- alpha-quartz silicon dioxide, Ga–P complex (GaSi–PSi), charge 0, C1 symmetry, atom: the defect's P, with 4 O as neighbours: DFT (r2SCAN) on-site force constant (stiffest axis, with all other atoms held) 78.4 eV/Å², on-site force constant (middle axis, with all other atoms held) 60.4 eV/Å², on-site force constant (softest axis, with all other atoms held) 59.6 eV/Å²
- amorphous InGaZnO4 (a-InGaZnO4), In atom (neighbours O at 2.07, 2.16, 2.18, 2.20 and 2.52 Å; H at 1.86 Å; nearest metal Ga at 3.01 Å; 1.86 Å from the defect) at an O vacancy holding one H (charge -1; as H on metal; the missing O was bonded to 3 In; nearest metals In at 1.9 Å, In at 2.0 Å, In at 2.2 Å, Zn at 3.0 Å and In at 3.1 Å): HSE06 on r2SCAN geometries (remark: such values missed their lab check, which had only other elements; a learned potential made the glass; it may ionize in a larger cell; metals trap two of the electrons, and in HSE06 such forms are almost never as stable as charge +1; the sign means little, as η is near 1) quadrupole coupling C_Q of ¹¹⁵In -283 MHz, field-gradient asymmetry η 0.95